- MnPt7 (space group R-3m): DFT (r2SCAN) single-crystal elastic constant C44 68.16 GPa, largest on-site spin moment 4.288 Bohr magnetons, Voigt-Reuss-Hill Poisson ratio ν_VRH 0.363, polycrystalline longitudinal sound velocity 4.242 km/s, transverse sound velocity vt of the polycrystalline aggregate 1.965 km/s, θD from the mean sound velocity 266.2 K
- LaNiO2 (space group P4/mmm): MACE-MPA-0 (machine-learned potential) single-crystal elastic constant C44 37.60 GPa, Voigt-Reuss-Hill Poisson ratio ν_VRH 0.282, polycrystalline longitudinal sound velocity 4.984 km/s, transverse sound velocity vt of the polycrystalline aggregate 2.745 km/s, θD from the mean sound velocity 384.0 K
- SrCdS2O8 (space group R-3): SevenNet-l3i5 (machine-learned potential) single-crystal elastic constant C44 24.92 GPa, Voigt-Reuss-Hill Poisson ratio ν_VRH 0.315, polycrystalline longitudinal sound velocity 4.444 km/s, transverse sound velocity vt of the polycrystalline aggregate 2.309 km/s, θD from the mean sound velocity 325.6 K
- Sc4RhCo2Zn (space group R-3m): PET-OMat-S (machine-learned potential) single-crystal elastic constant C44 48.22 GPa, Voigt-Reuss-Hill Poisson ratio ν_VRH 0.307, polycrystalline longitudinal sound velocity 5.327 km/s, transverse sound velocity vt of the polycrystalline aggregate 2.813 km/s, θD from the mean sound velocity 367.7 K
- Ba3PbS4 (space group P4/mmm): PET-OMat-S (machine-learned potential) single-crystal elastic constant C44 17.61 GPa, Voigt-Reuss-Hill Poisson ratio ν_VRH 0.259, polycrystalline longitudinal sound velocity 3.942 km/s, transverse sound velocity vt of the polycrystalline aggregate 2.248 km/s, θD from the mean sound velocity 234.0 K
- A15 iron: DFT (PBEsol) single-crystal elastic constant C44 61.12 GPa, largest on-site spin moment 2.131 Bohr magnetons, Voigt-Reuss-Hill Poisson ratio ν_VRH 0.321, polycrystalline longitudinal sound velocity 6.450 km/s, transverse sound velocity vt of the polycrystalline aggregate 3.314 km/s, θD from the mean sound velocity 498.0 K [expt.: Fe (Im-3m): Poisson's ratio 0.28 (welded), longitudinal speed of sound 5.85 km/s (polycrystal, 293 K); Fe (fcc, Fm-3m): ordered moment 0.7 μB (for Fe, metastable fcc phase); Fe (phase not stated): transverse speed of sound 3240 m/s, or 3.24 km/s (polycrystal, 293 K, isotropic, unbounded solid), Debye temperature 467 K (calorimetric, approximate high-temperature limit)]
- Rh3Cu5 (space group I-4m2): PET-OMat-S (machine-learned potential) single-crystal elastic constant C44 90.09 GPa, Voigt-Reuss-Hill Poisson ratio ν_VRH 0.350, polycrystalline longitudinal sound velocity 4.904 km/s, transverse sound velocity vt of the polycrystalline aggregate 2.357 km/s, θD from the mean sound velocity 337.4 K
- Ag4Sn (space group R-3m): PET-OMat-S (machine-learned potential) single-crystal elastic constant C44 13.58 GPa, Voigt-Reuss-Hill Poisson ratio ν_VRH 0.416, polycrystalline longitudinal sound velocity 3.123 km/s, transverse sound velocity vt of the polycrystalline aggregate 1.186 km/s, θD from the mean sound velocity 148.6 K
- MgY (space group Pm-3m), on the lattice of MgLa: BLYP single-crystal elastic constant C44 25.21 GPa, polycrystalline longitudinal sound velocity 3.627 km/s, transverse sound velocity vt of the polycrystalline aggregate 2.154 km/s, θD from the mean sound velocity 222.6 K [expt.: unstrained MgY (Pm-3m): C44 39 GPa]
- CuSiBiS (space group R3m): MACE-MPA-0+D3(BJ) (machine-learned potential) single-crystal elastic constant C44 15.82 GPa, Voigt-Reuss-Hill Poisson ratio ν_VRH 0.354, polycrystalline longitudinal sound velocity 3.870 km/s, transverse sound velocity vt of the polycrystalline aggregate 1.841 km/s, θD from the mean sound velocity 218.4 K
- VMo8 (space group I4/mmm): PET-OMAD-S (machine-learned potential) single-crystal elastic constant C44 71.99 GPa, Voigt-Reuss-Hill Poisson ratio ν_VRH 0.340, polycrystalline longitudinal sound velocity 6.083 km/s, transverse sound velocity vt of the polycrystalline aggregate 2.999 km/s, θD from the mean sound velocity 405.9 K
- CaCu2Se2 (space group P-3m1): SevenNet-0 (machine-learned potential) single-crystal elastic constant C44 5.74 GPa, Voigt-Reuss-Hill Poisson ratio ν_VRH 0.400, polycrystalline longitudinal sound velocity 3.789 km/s, transverse sound velocity vt of the polycrystalline aggregate 1.550 km/s, θD from the mean sound velocity 192.6 K